Computed values

According to transition-state theory on rev-vdW-DF2//r2SCAN+rVV10, bis(ethylcyclopentadienyl)ruthenium adsorbed on a full inhibitor layer of 1,3-dimethylimidazol-2-ylidene (bound by IMe → C5H7N2* + ½ H2; 3.8 per nm²), less one molecule per cell, on clean (0001) facet of Ru (at a gas pressure of 10 Pa, in a 1.57 nm² simulation cell) (remark: not checked against measurements; with estimated vibrations) has a log10 of the equilibrium fractional coverage by the intact molecule at 250 °C, ignoring reactions of -7.0.
At the transition-state theory on r2SCAN+rVV10 level, tricarbonyl(2,3-dimethylbutadiene)ruthenium adsorbed on a full inhibitor layer of acetic acid (bound by AcOH + OH* → C2H3O2* + H2O; 3.4 per nm²) on a-SiO2 with an OH site density of 4.1 sites/nm² (at a gas pressure of 10 Pa, in a 1.45 nm² simulation cell) (remark: not checked against measurements; one patch of a glass that a learned potential made; the slab has a lower form; with estimated vibrations) shows a log10 of the equilibrium fractional coverage by the intact molecule at 250 °C, ignoring reactions of -7.9.
At the transition-state theory on rev-vdW-DF2//r2SCAN+rVV10 level, HfCl4 adsorbed on a full inhibitor layer of CF3COOH (bound by CF3COOH + NH2* → C2O2F3* + NH3; 3.4 per nm²) on a-Si3N4 with an areal density of 4.3 per nm² for NH2 and 4.3 per nm² for NH (at a gas pressure of 10 Pa, in a 1.16 nm² simulation cell) (remark: not checked against measurements; one patch of a glass that a learned potential made; the slab has a lower form; with estimated vibrations) shows a log10 of the equilibrium fractional coverage by the intact molecule at 250 °C, ignoring reactions of -8.2.
At the transition-state theory on r2SCAN+rVV10 level, bis(tert-butylimido)bis(dimethylamido)molybdenum adsorbed on a full inhibitor layer of butylphosphonic acid (bound by BuPO3H2 → PC4H10O3* + ½ H2; 5.4 per nm²) on clean (110) facet of W (at a gas pressure of 10 Pa, in a 1.48 nm² simulation cell) (remark: not checked against measurements; the reference layer relaxed to a lower form; with estimated vibrations) shows a log10 of the equilibrium fractional coverage by the intact molecule at 250 °C, ignoring reactions of -9.7.